First-principles data

- InₓGa₁₋ₓP (x = 0.625)/AlAs₁₋ₓPₓ (x = 0.5), pseudomorphic on GaAs(001): HSE06 + SOC CBO (second layer relative to the first layer) -0.107 eV, VBO (first layer relative to the second layer) 0.284 eV, calculated band gap of the first layer 1.745 eV, calculated band gap of the second layer 1.923 eV